PBEsol ΔSCF on r2SCAN+rVV10 geometries run on pristine Ni(111), Cl atom (bonded to 3 Ni of the surface) of the adsorbed product of the step MoCl5 → MoCl4* + Cl*, surface coverage 1.20 nm⁻² (remark: not checked against measurements; the product may have lower forms) finished: core-level Cl 2p3/2 binding-energy shift (relative to Cl bonded to H in gaseous HCl, after adding the adsorbate-free surface's work function) = -3.55 eV
HSE06 ΔSCF on r2SCAN+rVV10 geometries run on clean AlN(10-10), Cl atom (bonded to Si, and to Al of the surface; one of 2 alike) of intact adsorbed Si2Cl6, surface coverage 1.08 nm⁻² (remark: not checked against measurements; at best metastable, as a reacted form is lower) finished: core-level Cl 2p3/2 binding-energy shift (relative to Cl bonded to Si in gaseous Si2Cl6) = -0.21 eV